{"formula": "GaN", "sg": "No. 186", "case": "ordered alloy with In substituting for 1 of 4 Ga atoms, WZ structure, P3m1 Ga3InN4 cell, charge state q = 0, In substituted on whole (0001) planes, tension ∥ [0001], other σij = 0", "xc": "r2SCAN", "stored elastic energy at 1% elongation [meV/atom]": 1.2, "stored elastic energy at 2.5% elongation [meV/atom]": 7.7, "stored elastic energy at 5% elongation [meV/atom]": 30.3, "stored elastic energy at 7.5% elongation [meV/atom]": 66.4, "stored elastic energy at 10% elongation [meV/atom]": 114.1, "stored elastic energy at 12.5% elongation [meV/atom]": 170.1}
{"formula": "O3* → O2* + O* on Ir(111) precovered with 5.8 O/nm²", "case": "supercell area of 1.03 nm²", "xc": "rev-vdW-DF2", "remark": "not checked against measurements; an adsorbed state may be short-lived; it may split as it lands", "reaction energy with each species adsorbed separately [eV]": -1.77}
{"formula": "H atom transfer from adsorbed HCN to the Si-terminated (112) surface of tetragonal MoSi2, leaving CN*", "xc": "r²SCAN+rVV10//rev-vdW-DF2", "remark": "not checked against measurements; the surface itself rearranges", "reaction energy with each species adsorbed separately [eV]": 0.19}
{"formula": "a-SiO2 after densification", "case": "one N2 molecule, at one cell's limiting aperture, a ring window of 8 Si and 8 O atoms, centered 1.66 Å from the closest atom of the undeformed glass, nearest contact N–O 2.49 Å", "xc": "r²SCAN+rVV10", "remark": "the glass is a bond-switching model", "jump length across the barrier [Å]": 6.0, "maximum net host-atom displacement Δr_max for the jump [Å]": 0.5, "diffusion barrier of that individual hop from its less stable site, with coarser settings [eV]": 0.53, "activation energy for that single hop out of the deeper well (coarser computational settings) [eV]": 1.91}
{"formula": "α-CaF2", "case": "Ge-for-Ca substitution (Ge_Ca)", "xc": "r2SCAN", "nearest-neighbor Ge-F distance (charge state +2) [Å]": 1.80, "Ge off-site displacement, q = +2 [Å]": 0.40, "nearest-neighbor Ge-F distance (charge state -1) [Å]": 2.19, "Ge off-site displacement, q = -1 [Å]": 0.79, "nearest-neighbor Ge-F distance (charge state -2) [Å]": 2.32, "Ge off-site displacement, q = -2 [Å]": 0.55}
{"formula": "gas-phase dissociative ionization e⁻ + BMe2(O2CH) → BMe2⁺ + O2CH + 2 e⁻", "xc": "r²SCAN-D4//ωB97X-D3(BJ)", "remark": "not checked against measurements", "minimum energy thermochemically required for the reaction at 0 K [eV]": 11.35}
{"formula": "amorphous phase of In-Ga-Zn-O with 1:1:2 cation stoichiometry", "case": "O atom (neighbours Ga at 1.84 Å (which has 4 O), Zn at 1.94 Å (4 O), In at 2.06 Å (5 O); 2.62 Å from the defect) at an O vacancy (charge +1; the missing O was bonded to 1 In, 1 Ga and 2 Zn; nearest metals Zn at 2.2 Å, Ga at 2.3 Å, In at 2.5 Å, Zn at 2.7 Å and Zn at 2.9 Å)", "xc": "HSE06 on r²SCAN geometries", "remark": "not checked against measurements; a learned potential made the glass; this form is never the stable one in HSE06", "contact hyperfine parameter for O-17 [MHz]": -68.3, "smallest-magnitude ¹⁷O A-tensor principal component [MHz]": -59.8, "¹⁷O hyperfine coupling Ayy (intermediate-magnitude principal value) [MHz]": -60.1, "¹⁷O hyperfine coupling Azz (largest-magnitude principal value) [MHz]": -85.1}
{"formula": "an isolated pair of neutral Cl and Hg atoms", "case": "lowest electronic state found, classical scattering by the repulsive part of the potential, by centre-of-mass energy", "xc": "scalar-relativistic r²SCAN", "remark": "not checked against measurements", "transport cross section at 100 eV [Å²]": 4.36, "transport cross section at 300 eV [Å²]": 2.71, "transport cross section at 1000 eV [Å²]": 1.48, "transport cross section at 3000 eV [Å²]": 0.759}
{"formula": "β-Ga2O3:Sc (C2/m, [Sc] = 6.3×10²⁰ cm⁻³, on 1.67% of Ga sites)", "case": "periodic array of neutral dopants, site beside 6 O, at the undoped r2SCAN lattice", "xc": "r2SCAN", "remark": "not checked against measurements", "average linear lattice expansion if the cell were free to relax [%]": 0.133, "lattice strain along a if the cell were freed [%]": 0.172, "lattice strain along b if the cell were freed [%]": 0.143, "lattice strain normal to a and b if the cell were freed [%]": 0.085, "(Δa/a)/N_dopant [Å³]": 2.10, "theoretical change in Eg due only to the lattice strain from the dopants [eV]": -0.032}
{"formula": "the gas-phase reaction GaH2(NEt2) → GaH2 + NEt2", "xc": "r²SCAN-D4//PBE0-D3(BJ)", "remark": "not checked against measurements", "BDE_298 [kJ/mol]": 309.5}
{"formula": "amorphous Ga-Zn oxide (Ga:Zn = 1:2)", "case": "Zn atom (neighbours O at 1.92, 1.93 and 1.93 Å; nearest metal Zn at 2.91 Å; 2.05 Å from the defect) at an O vacancy (charge +1; the missing O was bonded to 4 Zn; nearest metals Zn at 1.8 Å, Zn at 2.0 Å, Zn at 2.1 Å, Ga at 2.9 Å and Zn at 3.0 Å)", "xc": "LAK on r²SCAN geometries", "remark": "a learned potential made the glass; this form is never the stable one in HSE06", "s-orbital spin population in the atom's PAW sphere [electrons]": 0.010, "p contribution to the atom's net spin in its projector augmented-wave (PAW) sphere [electrons]": 0.015, "local d spin magnetization in the PAW sphere [electrons]": 0.008}
{"formula": "Ag monomer at a close-packed step on W(110)", "xc": "PBEsol", "ΔE(terrace → step foot) [eV]": -0.398}